* wurtzite aluminum nitride in P63mc, Ir substituting for Al, charge -1, spin 3/2, about C3v symmetry, nucleus: Al with 4 N at 1.88 to 1.90 Å, 5.3 Å from the atom with the most spin, mean of 6 alike: PBEsol on HSE06 geometries (remark: the isotropic part lacks core polarization) isotropic ²⁷Al hyperfine coupling a 1.53 MHz, axial ²⁷Al hyperfine coupling b (A∥ = a + 2b) 0.16 MHz
* α-Al2O3 in R-3c, Re on Al's site, charge +1, spin 3/2, about C3 symmetry, nucleus: Al with 6 O at 1.85 to 1.98 Å, 3.53 Å from the atom with the most spin, mean of 3 alike: HSE (remark: the isotropic part lacks core polarization) isotropic ²⁷Al hyperfine coupling a 3.44 MHz, axial ²⁷Al hyperfine coupling b (A∥ = a + 2b) 0.63 MHz